DFT results

At the PBEsol on HSE06 geometries level, the vacancy–carbon complex (Va_{B}–C_{B}) in h-boron nitride (space group P63/mmc, No. 194) (at the measured lattice, charge -1, spin 1/2, about Cs symmetry, nucleus: B with 3 N at 1.39 to 1.47 Å, 1.39 Å from the atom with the most spin) shows an a_iso(¹¹B) of -3.71 MHz, an A_dip(¹¹B) (A∥ = A_iso + 2A_dip) of 3.30 MHz, an e²qQ/h for ¹¹B of 3.37 MHz and a spin density integrated over the atom's Voronoi cell of 0.001 electrons.